DFT results

Crystal & System & Theory & Remark & Segregation energy from a substitutional site in bulk MoSi2 (negative if bound) (most stable site) [eV] \\
\hline
Cl substituted for Si at the (211) twin boundary of C11b-type MoSi$_{2}$ & areal solute density 1/0.85 nm⁻² & RPBE & not checked against measurements & -1.57 \\